First-principles data

Q: What does r²SCAN give for Ba2Sr5Ca2 (C2/m)?
A: The normalized volume derivative of the magnetic moment, (V/M)(dM/dV) is 0.44 and the K is 11.0 GPa.

Q: What does r²SCAN give for YNi4Rh (Cmmm)?
A: The normalized volume derivative of the magnetic moment, (V/M)(dM/dV) is 2.98 and the K is 164 GPa.

Q: What does r²SCAN give for NiC4N6 (P42/mnm)?
A: The normalized volume derivative of the magnetic moment, (V/M)(dM/dV) is 0.00 and the K is 26.5 GPa.

Task: estimate the r2SCAN+rVV10 result for HfVS4 (C2/m).
Answer: normalized volume derivative of the magnetic moment, (V/M)(dM/dV) 0.12 and K 31.2 GPa

Task: estimate the r²SCAN result for NiPt3 (P-6m2).
Answer: normalized volume derivative of the magnetic moment, (V/M)(dM/dV) 0.76 and K 240 GPa

Task: estimate the r2SCAN+rVV10 result for CrTiTe4 (C2/m).
Answer: normalized volume derivative of the magnetic moment, (V/M)(dM/dV) 0.34 and K 32.1 GPa

Task: estimate the r²SCAN result for GdZnAl (P63/mmc).
Answer: normalized volume derivative of the magnetic moment, (V/M)(dM/dV) 0.04 and K 70.0 GPa

Q: What does r²SCAN give for Gd2Ni2In (Cmmm)?
A: The normalized volume derivative of the magnetic moment, (V/M)(dM/dV) is 0.01 and the K is 80.3 GPa.